{"compound": "gaseous PF5", "system": "name: phosphorus pentafluoride", "method": "ωB97M-V//ωB97X-D3(BJ)", "remark": "not checked against measurements", "adiabatic ionization energy (AIE) with the cation as a loose complex of fragments [eV]": 13.02, "EA_ad [eV]": 0.93, "VDE (anion) [eV]": 3.07}
{"compound": "tetragonal WSi2 (tungsten silicide)", "space_group": "I4/mmm", "system": "Au atom occupying a W lattice site", "method": "r2SCAN", "remark": "not checked against measurements; may not be converged with the cell's size", "solution energy of Au relative to bulk Au and bulk W [eV]": 4.18}